Simulation summary

crystal	symmetry	case	method	a-axis lattice constant [Å]	lattice constant c [Å]	doped-site bond distance d_avg, averaged over the 4 nearest neighbours [Å]	ΔV_atom/V_atom [%]
trigonal MgCd₄Hg₃S₈	P3m1, no. 156	Al_{Hg} (site 3 of 3), sublattice concentration 1/9	r2SCAN	4.155	26.93	2.285	-0.542